| Formula | System | Functional | Remark | QTAIM charge of the reacting O atom in the transition state [e] | QTAIM charge of the reacting Si atom in the transition state [e] | QTAIM charge of the reacting C atom in the transition state [e] |
|---|---|---|---|---|---|---|
| a-SiO2 with 4.1 F atoms/nm² | etch step (*O)2SiF2 + CF3(g) → (*O)SiF2• + *OCF3 (CF3• breaking the Si-O back bond, from the O side), cleaving the 1.61 Å bond of one Si at the site, initially bound to F (1.56, 1.58 Å) and O (1.60, 1.61 Å), 1.45 nm² slab cell | r2SCAN+rVV10 | one patch of a glass that a learned potential made; one site of one small amorphous model; the surface is metastable, as it has a lower form; charges from the smooth valence density | -1.48 | 2.98 | 2.30 |